Computed values

At the PET-OMat-S (machine-learned potential) level, Mg2ZrGeN4 in P2/m shows a bulk modulus K of 176 GPa. According to HSE06, Au6Pd2Sn3Sb in Pmm2 (on the lattice of Ni6Pd2Sn3Sb) has an average DOS within approximately ±0.4 eV of the Fermi level of 0.294 states/eV per atom. According to r²SCAN, Ni3Sb4 in C2/m (at 5 GPa) has a largest Sb–ligand distance in the first coordination shell of 2.854 angstrom and a relative volume change of -4.379 %. At the BLYP level, Sc4Ag2MgAl in R-3m (+2.25% uniaxial strain along [11-20], other dimensions held) shows a calculated band gap E_g of 0.00 eV. According to DD-r2SCANH, LaSH in P-6m2 (under 9 GPa) has a calculated smallest direct gap of 3.497 eV. At the MACE-MPA-0 (machine-learned potential) level, PdPtSi2 in P4mm shows a VRH shear modulus G of 67.05 GPa, an E_VRH of 178.5 GPa, an elastic stiffness constant C11 of 215.9 GPa, an elastic stiffness constant C12 of 146.2 GPa, an elastic stiffness constant C13 of 129.3 GPa and an elastic stiffness constant C33 of 381.8 GPa. At the PET-OMat-S (machine-learned potential) level, Fe8Cd in I4/mmm shows an atomic volume of 12.5 A^3/atom. At the LDA level, C12H8AgN5O3 in C2 (at 4.5 GPa) shows a calculated band gap E_g of 1.19 eV. According to LDA, SrS in Pm-3m (under 3 GPa) has an electron band mass of 0.32 m0. At the r²SCAN level, ScIrRuB2 in I-4m2 shows an elastic stiffness constant C33 of 211.6 GPa, an elastic stiffness constant C44 of 84.39 GPa, a Poisson's ratio (Voigt–Reuss–Hill average) of 0.282, a v_L (polycrystal) of 5.619 km s⁻¹, a S-wave velocity of the polycrystalline material of 3.097 km s⁻¹ and a Debye temperature from elastic constants of 446.3 K. At the mBJ level, K2NaAg3C6 in C2/m shows a hole eff. mass (directional harmonic avg.) of 1.469 m0. According to LDA, a sheet of InTe has a softest optical mode frequency at q = 0 (negative if unstable) of 32.21 cm⁻¹.